r2SCAN+U+rVV10 predicts that FeSb2F12 (space group P-1) has a bulk modulus K of 27 GPa.
r2SCAN predicts that Zr₃NiIrAuAl₃ (space group P6̄) has an absolute value of the nuclear quadrupole coupling constant of nickel of 10.1 MHz, a max. NQR freq. (Ni) of 5.05 MHz, an electric field gradient (EFG) Vzz at aluminum nuclei of -0.74 ×10²¹ V/m², an Al quadrupolar asymmetry parameter ηQ of 0.50, an absolute value of the nuclear quadrupole coupling constant of aluminum of 2.63 MHz and a max. NQR freq. (Al) of 0.753 MHz.
r2SCAN+rVV10 gives Rb₂BaU₂S₇ (space group I4/mmm) a m*_DOS (electrons) of 12 m_e, a CB effective density of states at room temperature of 1.1e+21 cm^-3, a spacing of the two lowest conduction bands in the spin channel of the CBM of 0.00 eV, a hole density-of-states effective mass of 27 m_e, an effective DOS Nv (T = 300 K) of 3.5e+21 cm^-3 and a splitting between the top valence band and the next same-spin band of 0.00 eV.
r2SCAN predicts that MgGe2O5 (space group C2/c) has a r2SCAN Eg w/o SOC of 3.29 eV.
r2SCAN+rVV10 predicts that Sr₈PdCu₂ (space group C2/m) has a mean Bader atomic volume of strontium of 41.3 Å3, a mean Bader atomic volume of palladium of 53.0 Å3 and a mean Bader atomic volume of copper of 43.7 Å3.
r2SCAN predicts that the Mössbauer hyperfine parameters of 119Sn in La₂Zr₃Sn₄ (space group P2₁/c) has an average Mössbauer isomer shift (IS) referenced to CaSnO₃ or SnO₂ of 1.80 mm/s.
r2SCAN+rVV10 gives Ni₅SbSe₂ (space group I4/mmm) a mean Bader atomic volume of nickel of 11.5 Å3, a mean Bader atomic volume of antimony of 16.0 Å3 and a mean Bader atomic volume of selenium of 24.1 Å3.
r2SCAN gives Au₈GaSb₂ (space group C2/m) an absolute value of the nuclear quadrupole coupling constant of antimony of 119 MHz and a max. NQR freq. (Sb) of 35.8 MHz.
HSE06 predicts that CoFeP₂O₇ (space group P1) has a largest absolute integrated magnetization in any Fe atomic sphere of 3.46 μB and a largest absolute integrated magnetization in any Co atomic sphere of 2.62 μB.
r2SCAN+U predicts that Sr₃CoRu₂O₉ (space group P3̄m1) has a bulk modulus K of 160 GPa.
r2SCAN gives Ho5Zr3Ni16As12 (space group P-62m) a mean Bader atomic volume of holmium of 15.4 Å3, a mean Bader atomic volume of zirconium of 13.0 Å3, a mean Bader atomic volume of nickel of 12.8 Å3 and a mean Bader atomic volume of arsenic of 18.3 Å3.
r2SCAN gives HfRhPtIn (space group I4̄m2) a stiffness matrix element C11 of 237 GPa, a stiffness matrix element C12 of 162 GPa, a stiffness matrix element C13 of 159 GPa, a stiffness matrix element C33 of 287 GPa, a stiffness matrix element C44 of 84.3 GPa and a stiffness matrix element C66 of 123 GPa.
r2SCAN+rVV10 gives Ba₂YAg₅Se₆ (space group C2/m) a stiffness matrix element C44 of 14.8 GPa, a stiffness matrix element C55 of 21.5 GPa, a stiffness matrix element C66 of 28.3 GPa, a stiffness matrix element C15 of 5.5 GPa, a stiffness matrix element C25 of -1.1 GPa and a stiffness matrix element C35 of 15.9 GPa.
r2SCAN+rVV10 predicts that Pr₃AlN (space group Pm3̄m) has an interband imaginary permittivity ε″ at 0.5 eV of 0.09, an interband imaginary permittivity ε″ at 0.75 eV of 7.0, an interband imaginary permittivity ε″ at 1 eV of 14, an interband imaginary permittivity ε″ at 1.25 eV of 20, an interband imaginary permittivity ε″ at 1.5 eV of 18 and an interband imaginary permittivity ε″ at 2 eV of 33.
r2SCAN+U predicts that BaHoCo4O7 (space group Cmc21) has an electron effective mass along a of 8.2 m_e and an electron effective mass along [001] of 15 m_e.
r2SCAN gives Mg₂ZnIn₂ (space group Amm2) a mean Bader atomic volume of magnesium of 7.9 Å3, a mean Bader atomic volume of zinc of 24.1 Å3 and a mean Bader atomic volume of indium of 33.5 Å3.
r2SCAN predicts that LaYNi₄ (space group F4̄3m) has a stiffness matrix element C11 of 159 GPa, a stiffness matrix element C12 of 96.4 GPa and a stiffness matrix element C44 of 47.6 GPa.
r2SCAN gives MoCrRh₂ (space group I4/mmm) a maximum local spin magnetic moment μ_spin within a sphere of 2.52 μB.
r2SCAN gives SrNi₄Sb₂ (space group R3̄m) a mean Bader charge on strontium atoms of 1.35 e, a mean Bader charge on nickel atoms of -0.13 e and a mean Bader charge on antimony atoms of -0.42 e.
r2SCAN gives RhIrAs₆ (space group C2/m) a N(EF) with SOC of 0.001 per eV per atom.
r2SCAN+U shifted to the HSE06 gap gives RbMgTiF₆ (space group Imma) a photon energy hν at the 1 per micron onset of direct absorption of 5.42 eV, a calculated absorption edge offset above Eg of 2.14 eV, a photon energy hν at the 10 per micron onset of direct absorption of 8.12 eV, an α_dir(589 nm) of 0.00 per μm and an ideal solar cell efficiency for a 0.5 μm thick absorber with direct absorption only of 0.2 %.
r2SCAN gives Th5Sn4 (space group P63/mcm) a minimum Th–Sn interatomic distance of 3.16 Å and a closest Th–Th contact distance of 3.29 Å.
r2SCAN+rVV10 predicts that Y₈SnSb₃Te₄ (space group R3̄m) has an E_f of -1.48 eV/atom.
r2SCAN gives Ca3MgPd4 (space group P4/mmm) a hyperbolic bandwidth of 0.00 eV and a mean ε2 over 800–2500 nm (interband only, no Drude term) of 32.